First-principles data

CdCl2 (P-3m1) by r²SCAN+rVV10 => magnetization M 0.00 μB per atom
AcBO3 (No. 11) by r2SCAN => magnetization M 0.00 μB per atom